DFT results

In<sub>2</sub>Al<sub>3</sub>GaN<sub>6</sub> (space group Pm); SCAN+rVV10 (remark: doubtful: it includes the strain energy of another functional's geometry); formation energy referenced to the Pmn21 phases of InGa<sub>2</sub>N<sub>3</sub> and InAl<sub>2</sub>N<sub>3</sub> -4.683 meV per atom